* TaNi2Al [Fm-3m], +0.5% biaxial strain in the (001) plane: GGA-PBEsol lowest optical phonon at the zone centre (negative if imaginary) 124.7 cm⁻¹